Simulation summary

| crystal | space group | system | theory | result |
|---|---|---|---|---|
| ordered AlAs0.2Sb0.8 | R3m | (0001)-plane biaxial strain: +1% | PBEsol | strain energy per atom 1.984 meV/atom; mean in-plane stress σ_∥ (positive = tensile) 1.152 GPa |
| ordered Sc0.75In0.25N | P4/mmm | - | PBEsol | formation enthalpy -1.50 eV/atom |